bilayer of α-In2Se3 (fourfold side down) on α-In2Se3 (fourfold side up) midway between AcBbA BcCaB and AcBbA CaAbC stacking, 1 GPa pressure applied perpendicular to the layers, first letter is the lowest site, anion sites in capitals by HSE06-D3(BJ) on r2SCAN+rVV10 geometries (remark: not checked against measurements; a layer's own planes slip at some shifts, so it may keep its form only by symmetry; sensitive to the layer spacing, which this method didn't relax) => energy (enthalpy) relative to AcBbA BcCaB stacking 42.14 meV per unit cell